{"formula": "gaseous LiF⁺", "case": "doublet, cation of: lithium fluoride", "xc": "ωB97X-D3(BJ)", "Hirshfeld charge on the Li atom [e]": 0.85, "Hirshfeld charge on the F atom [e]": 0.14, "Hirshfeld spin population on the Li atom": 0.01, "Hirshfeld spin population on the F atom": 0.99}